DFT results

## pristine AlN (10-10) facet, surface Al atom (bonded to 3 N, and to Cl of the adsorbate; level with the adsorbate-free surface's top heavy atom; Al-N 1.84 to 1.95 Å, Al-adsorbate Cl 2.20 Å; one of 2 alike) beside intact adsorbed TaCl5, adsorption density 1.08 nm⁻²
r2SCAN on r2SCAN+rVV10 geometries results
remark: partly dissociated, with a bond stretched by over 18%; at best metastable, as a reacted form is lower
Bader atomic charge q(Al) in the electronic ground state: 2.40 e
atoms-in-molecules (AIM) charge on Al with the core vacancy present and its charge counted: 2.63 e